| Compound | System | Functional | Remark | Result |
|---|---|---|---|---|
| CH2CH on CH3C-precovered Ir(111) (3.9 CH3C/nm²) | simulation cell of 1.03 nm² in the surface plane | rev-vdW-DF2 | this method missed its lab check on clean surfaces | E_f (vs. CH4(g), H2(g)) 1.54 eV |
| Al(CH3)* on Pt(111) | - | optB88-vdW//rev-vdW-DF2 | the same calculation in rev-vdW-DF2 missed its lab check | formation energy (reference species: Al(s), CH4(g), H2(g)) -2.12 eV |
| cyclo[C(CH2CH3)CH2CH2CH2CH2CH2](ads) on Mo(111) | - | optB88-vdW//rev-vdW-DF2 | the same calculation in rev-vdW-DF2 missed its lab check | E_f (vs. CH4(g), H2(g)) 4.77 eV |
| F on O's site in amorphous In-Ga-Zn oxide (In:Ga:Zn = 3:2:1) | at an O site originally bonded to Ga at 1.91 Å, In at 2.17 Å, In at 2.21 Å, Zn at 2.24 Å, Fermi level at the conduction band minimum, against ½F2 and ½O2 | DD-PBE0 | a learned potential made the glass; not checked against measurements; one site in one model | defect formation energy E^f[X^q] for q = +1 -0.77 eV; defect formation energy E^f[X^q] for q = -1 0.52 eV |
| N2_i molecule in a-In-Ga-Zn-O at an In:Ga:Zn atomic ratio of 1:3:2 | E_F = E_CBM, with respect to N2(g), site bordering a void, geometry at charge 0: N2 molecule, both N atoms without metal bonds | HSE06 (relaxed in HSE06) | a learned potential made the glass; not checked against measurements; without dispersion; one site in one model | defect formation energy E^f[X^q] for q = 0 1.42 eV |
| substitutional N at the O site in a-InGaZnO with In:Ga:Zn = 2:2:1 | O site originally coordinated by Ga (1.89 Å) and two In (2.08, 2.09 Å), E_F at the CBM, referenced to ½N2 and ½O2 | hybrid DFT (HSE06) | a learned potential made the glass; not checked against measurements, and a related check on crystals missed; one site in one model | defect formation energy E^f[X^q] for q = +1 4.55 eV; defect formation energy E^f[X^q] for q = -1 3.39 eV |
| CH2CNHCH2* on Ni(111) | - | rev-vdW-DF2 | this method missed its lab check | formation energy referenced to gas-phase CH4, NH3 and H2 3.17 eV |
| fluorine interstitial (F_i) in amorphous In-Ga oxide with In:Ga = 1:2 | site where it relaxes to a fluoride ion in the -1 charge state, d(F–Ga) = 2.01 Å, d(F–In) = 2.21, 2.30 Å, E_F = E_C, μ_F = ½E(F2) | DFT (r2SCAN) | a learned potential made the glass; not checked against measurements; one site in one model; includes a lasting rearrangement of the glass | defect formation energy E^f[X^q] for q = -1 -3.50 eV |
| substitutional Cl on the O site in amorphous In-Ga-O (In:Ga = 3:1) | in place of an O atom that had three In neighbors at 2.06, 2.07 and 2.10 Å, Fermi level at the bottom of the conduction band, with 1/2 Cl2 and 1/2 O2 as references | HSE06 (relaxed in HSE06) | a learned potential made the glass; not checked against measurements; one site in one model | defect formation energy E^f[X^q] for q = +1 1.41 eV |
| atomic O adsorbed on Ru/Si-terminated CsCl-type RuSi(110) precovered with 13.4 O per nm² | simulation cell of 0.97 nm² in the surface plane | r2SCAN+rVV10//rev-vdW-DF2 | the same calculation in rev-vdW-DF2 missed its lab check on clean surfaces; the surface itself rearranges; the layer rearranges into a lower form than its reference; may include a further rebuilding of the surface | E_f (vs. H2O(g), H2(g)) -0.67 eV; coverage-induced change in adsorption energy from the clean surface (positive if weaker) -0.36 eV |
| SiClF on Si-terminated Mo3Si(110) | - | rev-vdW-DF2 | this method missed its lab check | formation energy (gas-phase reference states: HF, SiH4, HCl, H2) -2.86 eV |
| interstitial F in amorphous InGaZnO4 of low density (5.53 g/cm³) | at a site where it rests at charge -1 as a fluoride ion, with F bonded to Zn at 2.02 Å, In at 2.31 Å, Fermi level at the conduction band minimum, against ½F2 | DFT (r2SCAN) | a learned potential made the glass; not checked against measurements; one site in one model | defect formation energy E^f[X^q] for q = -1 -3.83 eV |
| CHCHCHCHCHCHO adsorbed on Rh(111) | - | r2SCAN+rVV10//rev-vdW-DF2 | the same calculation in rev-vdW-DF2 missed its lab check; the slab's lower magnetic state isn't used | formation energy referenced to gas-phase CH4, H2O and H2 5.51 eV |
| Ru(dmbd) adsorbed on Ru(0001) | dmbd: 2,3-dimethylbutadiene | optB88-vdW//rev-vdW-DF2 | the same calculation in rev-vdW-DF2 missed its lab check | formation energy (reference species: Ru(s), CH4(g), H2(g)) 4.64 eV |
| cyclo[CH(SiH2)CHCHCHCH] adsorbed on Ni/Si-terminated NiSi(111) | - | optB88-vdW//rev-vdW-DF2 | the same calculation in rev-vdW-DF2 missed its lab check | formation energy referenced to gas-phase SiH4, CH4 and H2 4.04 eV |
| S on O's site near the interface of amorphous Al2O3 on monolayer MoS2 | 1.0 Å into the amorphous Al2O3 from interface 1, at a site bonded to 3 Al, Fermi level at the VBM of monolayer MoS2, against orthorhombic S8 and O2 molecules | r2SCAN+rVV10 | one site in one model; includes a wider rearrangement of the stack; not converged with the cell's size; not checked against measurements | E^f (q = +2) 2.45 eV; E^f (q = +1) 2.91 eV |
| CH3NC(CH3)NCH adsorbed on Al/Ni-terminated NiAl(110) | - | rev-vdW-DF2 | this method missed its lab check | formation energy referenced to gas-phase CH4, NH3 and H2 4.31 eV |
| AlH3Cl* on Cu(111) | - | r2SCAN+rVV10//rev-vdW-DF2 | the same calculation in rev-vdW-DF2 missed its lab check; some starts fell apart, so it may be short-lived | formation energy (reference species: Al(s), HCl(g), H2(g)) -2.45 eV |
| N on O's site in amorphous Ga-Zn oxide (Ga:Zn = 5:1) | at an O site originally bonded to Ga at 1.82 Å, Ga at 1.84 Å, Ga at 1.95 Å, Fermi level at the conduction band minimum, against ½N2 and ½O2 | HISS | a learned potential made the glass; not checked against measurements, and a related check on crystals missed; a single hole may be bound too weakly; one site in one model; may include the glass's own relaxation | defect formation energy E^f[X^q] for q = 0 4.65 eV |
| oxygen vacancy (V_O) close to the interface between amorphous HfO2 and amorphous InGaZn4O7 | 2.0 Å deep in a-InGaZn4O7 from interface 2, bonded to 1 Ga, 1 In and 2 Zn, for E_F at the valence band edge of a-InGaZn4O7 and O2 molecules as the reservoir | hybrid DFT (HSE06) | one site in one model; includes a wider rearrangement of the stack; not converged with the cell's size; not checked against measurements | E^f (q = +1) 1.81 eV |
| PH adsorbed on the Co/Si termination of CoSi(100) | - | optB88-vdW//rev-vdW-DF2 | the same calculation in rev-vdW-DF2 missed its lab check; some starts fell apart, so it may be short-lived | E_f (vs. PH3(g), H2(g)) -1.02 eV |
| oxygen interstitial (O_i) in amorphous In-Zn oxide with In:Zn = 1:2 | at a site where it rests at charge 0 as a peroxide ion, with O bonded to Zn at 1.99 Å, In at 2.13 Å, Zn at 2.45 Å, and O bonded to Zn at 2.08 Å, In at 2.30 Å, In at 2.31 Å, Fermi level at the conduction band minimum, against ½O2 | hybrid DFT (HSE06) | a learned potential made the glass; not checked against measurements, and a related check on crystals missed; one site in one model; includes a lasting rearrangement of the glass | defect formation energy E^f[X^q] for q = -2 -0.74 eV |
| substitutional Cl at the O site in a-InGaZnO with In:Ga:Zn = 1:3:6 | O site with Ga–O = 1.84 Å and Zn–O = 1.99, 2.01, 2.07 Å before defect formation, E_F = E_CBM, chemical potentials from ½Cl2 and ½O2 | DD-PBE0 | a learned potential made the glass; not checked against measurements; one site in one model | defect formation energy E^f[X^q] for q = +1 2.31 eV; defect formation energy E^f[X^q] for q = -1 2.70 eV |
| N on O's site in amorphous In-Ga-Zn oxide (In:Ga:Zn = 3:1:2) | at an O site originally bonded to In at 2.07 Å, In at 2.13 Å, In at 2.15 Å, Fermi level at the conduction band minimum, against ½N2 and ½O2 | HSE06 (relaxed in HSE06) | a learned potential made the glass; not checked against measurements, and a related check on crystals missed; one site in one model; includes a lasting rearrangement of the glass | defect formation energy E^f[X^q] for q = +1 5.17 eV |